hybrid DFT (HSE06) run on monoclinic ZrO2, germanium-scandium pair (Ge_Zr–Sc_Zr), charge 0, spin 1/2, about C1 symmetry, nucleus: Zr with 7 O at 2.04 to 2.29 Å, 6.73 Å from the atom with the most spin (remark: a lower, rearranged state exists; the isotropic part lacks core polarization) finished: axial hyperfine parameter b of ⁹¹Zr (defined by A∥ = a + 2b) = -0.23 MHz
PBEsol on HSE06 geometries run on hexagonal La2O3, zirconium-vacancy pair (Zr_La–Vac_O), charge 0, spin 1/2, on the O site with 4 La at a mean 2.39 Å, about Cs symmetry, nucleus: Zr with 4 O at 2.06 to 2.24 Å, part of the defect and with the most spin (remark: hardly checked against measurements for such a metal; this charge is never the stable one; the isotropic part lacks core polarization) finished: axial hyperfine parameter b of ⁹¹Zr (defined by A∥ = a + 2b) = -4.72 MHz
PBEsol on HSE06 geometries run on HfZrO4 (Pc), F on O's site next to N on O's site, polar orthorhombic phase, Hf and Zr in alternate (001) planes, charge -1, spin 1/2, on the O site with 1 Hf and 2 Zr at a mean 2.11 Å and the O site with 2 Hf and 2 Zr at a mean 2.19 Å, about C1 symmetry, nucleus: Zr with 7 O at 2.08 to 2.21 Å, 3.31 Å from the atom with the most spin (remark: hardly checked against measurements for such a metal; the orbital term is left out, and may be large; the isotropic part lacks core polarization) finished: axial hyperfine parameter b of ⁹¹Zr (defined by A∥ = a + 2b) = -4.79 MHz
hybrid DFT (HSE06) run on zircon-type ZrSiO4, silicon vacancy defect (Vac_Si), charge 0, spin 1, about C1 symmetry, nucleus: Zr with 8 O at 2.03 to 2.46 Å, 3.39 Å from the atom with the most spin (remark: a lower, rearranged state exists; the state is in doubt; the isotropic part lacks core polarization) finished: axial hyperfine parameter b of ⁹¹Zr (defined by A∥ = a + 2b) = -1.43 MHz
PBEsol on HSE06 geometries run on corundum (Al2O3), germanium-zirconium pair (Ge_Al–Zr_Al), charge +1, spin 1/2, about C3 symmetry, nucleus: Zr with 6 O at 2.04 to 2.08 Å, part of the defect, 2.74 Å from the atom with the most spin (remark: this charge is never the stable one; the isotropic part lacks core polarization) finished: axial hyperfine parameter b of ⁹¹Zr (defined by A∥ = a + 2b) = -2.14 MHz
r2SCAN on HSE06 geometries run on baddeleyite-type HfO2, tantalum-zirconium pair (Ta_Hf–Zr_Hf), charge 0, spin 1/2, about C1 symmetry, nucleus: Zr with 7 O at 2.04 to 2.28 Å, part of the defect, 3.4 Å from the atom with the most spin (remark: hardly checked against measurements for such a metal; the isotropic part lacks core polarization; in a test radical the isotropic part was over 25% off the all-electron value) finished: axial hyperfine parameter b of ⁹¹Zr (defined by A∥ = a + 2b) = 0.85 MHz
PBEsol on HSE06 geometries run on cubic Y2O3, fluorine-zirconium pair (F_O–Zr_Y), charge -1, spin 1/2, on the Y site with 6 O at a mean 2.28 Å, about C1 symmetry, nucleus: Zr with 5 O at 2.07 to 2.44 Å, part of the defect, 3.94 Å from the atom with the most spin (remark: hardly checked against measurements for such a metal; the isotropic part lacks core polarization) finished: axial hyperfine parameter b of ⁹¹Zr (defined by A∥ = a + 2b) = -0.33 MHz